formula & space group & functional & result \\
\hline
KPuGeSe4 & P21 & r²SCAN+rVV10 & volume per atom 28.7 Å3/atom \\
tetragonal AuCu₂Mg₂Sc₂Zn & P-4m2 & r2SCAN & imaginary part of the interband dielectric function at 3 eV 9.4; imaginary part of the interband dielectric function at 5 eV 8.3 \\
hexagonal Al₂PtZr₆ & P-62m & r2SCAN & volume per atom 21.0 Å3/atom \\
orthorhombic Cl₄GdLa₃O₄ & Pmm2 & r2SCAN & volume per atom 19.1 Å3/atom \\
monoclinic I₂O₁₈S₅ & C2/c & r²SCAN+rVV10 & shortest S–O bond length 1.42 Å; shortest I–O bond length 1.99 Å \\
tetragonal Co₂MgY₃ & P4/mmm & r2SCAN & Y 4d PDOS at EF (states/eV/Y atom) 0.45; Co 3d PDOS at EF (states/eV/Co atom) 0.18 \\
PON & P1 & r2SCAN & elastic constant C11 135 GPa; elastic constant C12 50.0 GPa; elastic constant C13 -33.4 GPa; elastic constant C22 157 GPa; elastic constant C23 41.1 GPa; elastic constant C33 146 GPa \\
monoclinic CuLa₃Ru & C2/m & r2SCAN & closest Cu–Cu contact distance 2.39 Å; shortest La–Ru bond length 2.80 Å; shortest La–Cu bond length 2.99 Å \\
CrMnFe & P3m1 & r2SCAN & imaginary part of the interband dielectric function at 0.5 eV 65; imaginary part of the interband dielectric function at 0.75 eV 51; imaginary part of the interband dielectric function at 1 eV 32; imaginary part of the interband dielectric function at 1.25 eV 29; imaginary part of the interband dielectric function at 1.5 eV 27; imaginary part of the interband dielectric function at 2 eV 28 \\
Mg2NbN3 & C2/c & r2SCAN & absolute value of eQV_zz/h at the niobium nucleus 7.69 MHz; highest-frequency Nb NQR line 1.24 MHz \\
tetragonal NbO₄Ta & I4₁md & r2SCAN & shortest Ta–O bond length 1.95 Å; shortest Nb–O bond length 2.00 Å \\
monoclinic AmO₆SbYb₂ & P2₁/c & r2SCAN & net magnetization 0.50 T \\
Cs2TaBr5Cl & I4mm & r²SCAN+rVV10 & volume per atom 33.5 Å3/atom \\
La2Ni3Zn2 & C2/m & r2SCAN & optical absorption per unit volume of a small spherical particle in water between 400 and 700 nm 17 μm²/μm³; optical absorption per unit volume of a small spherical particle in water between 700 and 1350 nm 5.7 μm²/μm³ \\
hexagonal ErPdTl & P-62m & r2SCAN & rigidity modulus 31.5 GPa; elastic modulus (E) 85.3 GPa; Poisson's ratio ν 0.35; density 12.3 g/cm³; bulk modulus 95.1 GPa; universal anisotropy factor AU 0.19 \\
monoclinic Cr₂O₁₂P₃ & P2₁/c & r²SCAN+U & ΔHf -2.16 eV per atom \\
monoclinic C₁₀H₁₀BaO₈S₂ & C2/c & r²SCAN+rVV10 & elastic constant C46 1.8 GPa \\
V6AuGa & Pm-3 & r2SCAN & mean atoms-in-molecules (AIM) charge on V 0.54 e; mean atoms-in-molecules (AIM) charge on Au -2.05 e; mean atoms-in-molecules (AIM) charge on Ga -1.18 e \\
orthorhombic In₂LaZn & Cmcm & r2SCAN & real part of the dielectric function at 633 nm 0.26; dielectric loss factor ε″ at 633 nm wavelength 28 \\
V2SiO5 & Fddd & r²SCAN+U & elastic constant C11 370 GPa; elastic constant C12 175 GPa; elastic constant C13 137 GPa; elastic constant C22 326 GPa; elastic constant C23 134 GPa; elastic constant C33 250 GPa \\
orthorhombic B₂Hf₂In & Cmmm & r2SCAN & Hf 5d PDOS at EF (states/eV/Hf atom) 0.47; In 5s PDOS at EF (states/eV/In atom) 0.039; In 5p PDOS at EF (states/eV/In atom) 0.19; B 2p PDOS at EF (states/eV/B atom) 0.097 \\
monoclinic F₆H₂Mn & C2/c & r²SCAN+U+rVV10 & 3d orbital population per Mn atom (occupied states) 4.6; mean energy of the filled manganese 3d states measured from the valence band edge -3.63 eV; 1s orbital population per H atom (occupied states) 0.3; mean energy of the filled hydrogen 1s states measured from the valence band edge -5.11 eV; 2p orbital population per F atom (occupied states) 5.5; mean energy of the filled fluorine 2p states measured from the valence band edge -2.28 eV \\
LaYBiO2 & I4mm & r2SCAN & 5d orbital population per La atom (occupied states) 1.4; occupied La 5d band center relative to the Fermi level -4.20 eV; 4f orbital population per La atom (occupied states) 0.2; occupied La 4f band center relative to the Fermi level -3.59 eV; 4d orbital population per Y atom (occupied states) 1.3; occupied Y 4d band center relative to the Fermi level -4.21 eV \\
Mn4Zn9 & I-43m & r2SCAN & ΔHf -0.04 eV per atom \\